Calculated properties

the gas-phase dissociative ionization e⁻ + HO2 → OH⁺ + O + 2 e⁻, parent molecule: hydroperoxyl radical
functional: B2GP-PLYP-D3(BJ)//ωB97X-D3(BJ)
remark: not checked against measurements
thermochemical onset at 0 K: 15.56 eV

atomic H adsorbed on GaN(0001), with three F for every four top Ga atoms, coverage 0.95 per nm²
functional: rev-vdW-DF2//r²SCAN+rVV10
remark: not checked against measurements; distant slab atoms move, so it may depend on the cell's size; the slab has an unscreened polarization field; a bond of the surface opens
adsorption energy (negative if bound): -1.89 eV
adsorption energy per half H₂ molecule consumed, free H₂ as reference: 0.54 eV

wurtzite Al0.67Sc0.33N with Ge on 6.25% of the cation sites and compensating vacancies on 2.08% of the cation sites, stress-free, one quasi-random Al28Sc16Ge3N48 cell, single domain
functional: r²SCAN+rVV10
remark: not checked against measurements
C11: 294 GPa
C12: 142 GPa
C13: 123 GPa
C33: 202 GPa
C44: 96 GPa

non-crystalline InGaZnO₄, O atom (bonded to 2 In, 1 Ga and 1 Zn; 3.11 Å from the defect) at an O vacancy (charge 0; the missing O was bonded to 3 In and 1 Ga; nearest metals Ga at 1.8 Å, In at 2.0 Å, In at 2.3 Å, In at 2.6 Å and Ga at 3.6 Å)
functional: r2SCAN
remark: such values missed their lab check; a learned potential made the glass; it may ionize in a larger cell
oxygen-17 quadrupolar coupling C_Q: -0.93 MHz
η (EFG): 0.83

CH₃C(CH₂)OH/NiSi(111) with mixed Ni/Si termination
functional: rev-vdW-DF2
vibrational zero-point energy change accompanying adsorption: 0.03 eV
net Bader charge of the adsorbate: -1.32 e
adsorbate-induced work function change, one adsorbate per 1.16 nm²: -0.85 eV
highest harmonic wavenumber of the adsorbate: 3477 cm⁻¹

α-PbO₂-type TiO₂ co-doped with 2 Al on Ti sites and 2 F on O sites in 8 formula units, lowest arrangement found, stress-free
functional: PBEsol
remark: the same calculation in r2SCAN+rVV10 missed its lab check; these methods wrongly put other TiO2 phases below rutile; the α-PbO2-type cell's phonons weren't tested
ΔE vs. rutile: 14.2 meV per formula unit

reaction Ir(MeCp)(chd)* → Ir(cyclo[C(CH2)CHCHCHCH])(chd)* + H* on Ir(211), chd: 1,3-cyclohexadiene
functional: harmonic transition-state theory on r²SCAN+rVV10//rev-vdW-DF2
remark: the same calculation in rev-vdW-DF2 missed its lab check on barriers
log10 of the forward rate constant in s⁻¹ at 200 °C: -0.6
log10 of the forward rate constant in s⁻¹ at 300 °C: 1.8
log10 of the forward rate constant in s⁻¹ at 400 °C: 3.5
log10 of the reactive sticking coefficient at 300 °C: 0.0

hexagonal Zr in P6₃/mmc, Ru solute
functional: PBEsol on r²SCAN geometries
remark: the same calculation in r2SCAN missed its lab check
activation energy for interstitial diffusion at equilibrium, referenced to the most stable site: 0.90 eV

an adlayer of atomic Co on Co/Si-terminated CoSi2(110), 1.21 nm² cell
functional: r²SCAN+rVV10//rev-vdW-DF2
remark: not checked against measurements; lies above a mixture of thinner and denser layers in rev-vdW-DF2; may include the slab's own magnetism; may be far too high, as forms that rebuild the surface were set aside
E_form per adsorbate (mean, 17.3 nm⁻², μ_Co = bulk Co): 0.23 eV

w-AlN:In with In at 33.3% of cation sites, (0001) film at +1% biaxial strain, one quasi-random Al32In16N48 cell, lowest unconstrained path found for polarization reversal in 48 formula units
functional: LDA
remark: not checked against measurements
polarization switching barrier: 90.0 meV per formula unit

monoclinic HfZrO₄ in Pc, complex formed by the oxygen vacancy and substitutional aluminum on the hafnium site (V_O–Al_Hf), polar orthorhombic phase, Hf and Zr in alternate (001) planes, charge 0, spin 1/2, on the O site with 2 Hf and 2 Zr at a mean 2.19 Å, about C1 symmetry, nucleus: Al with 6 O at 1.90 to 2.14 Å, part of the defect, 3.79 Å from the atom with the most spin
functional: HSE06
remark: the isotropic part lacks core polarization
principal ²⁷Al hyperfine coupling of smallest magnitude: -0.24 MHz
intermediate-magnitude principal component of A(²⁷Al): -0.34 MHz
largest-magnitude principal value of the ²⁷Al hyperfine tensor: 0.83 MHz

m-HfO₂, molybdenum in an interstitial position (Moᵢ), charge +3, spin 1/2, about C1 symmetry, nucleus: O with 1 Mo at 2.09 Å, 3 Hf at 2.10 to 2.28 Å and 1 O at 2.40 Å, 2.09 Å from the atom with the most spin
functional: HSE06
Fermi contact hyperfine coupling a_iso of ¹⁷O: -4.88 MHz
uniaxial hyperfine constant b of the oxygen-17 nucleus (A∥ = a + 2b): -4.85 MHz
¹⁷O quadrupolar coupling constant C_Q: -3.42 MHz
quadrupole asymmetry parameter: 0.41
atomic spin population (Voronoi partitioning): 0.029 electrons
net s-electron spin within the atom's projector augmented-wave sphere: 0.001 electrons

C in Fd-3m, Rh on C's site, in its lowest form at each charge
functional: HSE06
remark: the spin is unsure
ΔE_f (q = -1, E_F = E_VBM) at a hydrostatic volume change ΔV/V_0 = -1.5%: 563 meV
ΔE_f (q = -1, E_F = E_VBM) at a hydrostatic volume change ΔV/V_0 = +1.5%: -549 meV
formation energy relative to the unstrained crystal at -2% biaxial strain in the (001) plane, most stable orientation, defect charge -1, Fermi energy at the valence band edge: 992 meV
formation energy relative to the unstrained crystal at +2% biaxial strain in the (001) plane, most stable orientation, defect charge -1, Fermi energy at the valence band edge: -1816 meV
ΔE_form (-1% strain, uniaxial stress ∥ [110], q = -1, E_F at VBM, most stable orientation): 170 meV
ΔE_form (+1% strain, uniaxial stress ∥ [110], q = -1, E_F at VBM, most stable orientation): -622 meV

one He atom on free-standing graphene with a six-atom hole (one ring), in its physisorption well
functional: r²SCAN+rVV10
d_⊥ from the sheet midplane: 2.46 Å
in-plane offset d_∥ relative to the defect center: 0.01 Å
He Bader charge: -0.01 e
closest He···C contact distance between guest and sheet: 3.81 Å
maximum displacement d_max of any atom in the sheet: 0.00 Å
net spin magnetisation: 0.00 μB

glassy SiO₂, one He atom
functional: rev-vdW-DF2 on r²SCAN+rVV10 geometries
remark: not checked against measurements; a learned potential made the glass
median permeation activation energy E_P (5 cells, maximum along the most favorable pathway through the glass, measured from the free gas): 0.22 eV
median percolation barrier for diffusion through 5 glass cells, each measured from its deepest site: 0.27 eV

Ge(100)-(2×1) with 0.5 ML OH and 0.5 ML H (one of each on every dimer, OH all on one side of the row), band of the Ge-O stretch of O bonded to Ge and Hf (mixed with the Hf-O stretch of O bonded to Ge and Hf; one mode per cell) at the reacting site after the step O-H* + HfCl4 → O-HfCl3* + HCl, 1.3 nm² cell
functional: r²SCAN+rVV10
remark: the product may have lower forms
ν̃_harm: 472 cm⁻¹
harmonic wavenumber after deuteration (H → D): 474 cm⁻¹